At the DFT (PBEsol) level, the (110) CsCl-type KCl surface (16.3 Å thick layer) (remark: doubtful: it includes the strain energy of another functional's geometry) shows a γ<sub>surf</sub> of 0.22 J/m². Experiment gives KCl (Fm-3m) a surface energy of 0.11 J/m² (298 K). At the PET-OMat-S+D3(BJ) (machine-learned potential) level, V<sub>Se</sub><sup>0</sup> (site 2 of 3) in ordered SnS<sub>0.5</sub>Se<sub>1.5</sub> [P3m1, No. 156] (24 atoms per supercell, pure elements as reference) shows an energy of formation of 1.41 eV. According to DFT (PBE), the (001) surface of NbPS [Immm] (6.0 Å film) has a γ<sub>surf</sub> of 1.32 J/m². At the AM05 level, V<sub>Ba</sub><sup>0</sup> (site 1 of 2) in Ba<sub>2</sub>SrTi<sub>3</sub>O<sub>9</sub> [P4mm, No. 99] (30 atoms per supercell, pure elements as reference) (remark: doubtful: it includes the strain energy of another functional's geometry) shows an energy of formation of 9.16 eV.